Simulation summary

With a learned potential, on slabs that it relaxed and DFT didn't, we obtain for Ba3V4O13 (space group C2/c) (face: (3 1 1)) a weighted surface energy ⟨γ⟩ from the Wulff construction (slabs optimised with an ML potential, not with DFT) of 0.59 J/m2, a Wulff area fraction of the main facet family from slabs relaxed with a machine-learning potential but not with DFT of 29 %, a flatness of the Wulff polyhedron based on surface slabs relaxed only with a machine-learned force field of 1.24, a Wulff shape elongation (MLIP-relaxed slabs, no DFT relaxation) of 1.05, a Wulff particle sphericity Ψ (surface slabs relaxed by a machine-learning force field, not DFT) of 0.91 and a Wulff area fraction of {311} from slabs relaxed with a machine-learned potential and not with DFT of 10 %.
Calculations on CdAlSbS (space group Pca21) with DD-r2SCANH with spin-orbit coupling yield a computed E_gap of 2.10 eV.
Calculations on ZnScGaO4 (space group C2/m) with r2SCAN+rVV10 yield a D_calc of 5.17 g/cm³, a ΔE vs. competing phases of 28 meV atom⁻¹ and a cohesive energy (E_coh) of 5.55 eV per atom.
Calculations on Sr2CuAl7 (space group P4mm) with r²SCAN yield a modulus of rigidity of 44 GPa and a modulus of elasticity of 107 GPa.